First-principles data

Within LAK, Fr₃KCl₄ (Cmmm, no. 65) is found to have a mean electron effective mass of 0.38 electron masses.
Within optB88-vdW, HgZn₃Se₄ (P3m1, no. 156) (remark: doubtful: the gap is so narrow that the bands may be inverted) is found to have a mean electron effective mass of 0.05 electron masses.